Computed values

Q: What does r²SCAN give for a random alloy of Cu1.5Ag1.5AsS4 [Pmn21]?
A: The ⟨dNN(Cu–S)⟩ is 2.31 Å and the ⟨dNN(Ag–S)⟩ is 2.53 Å.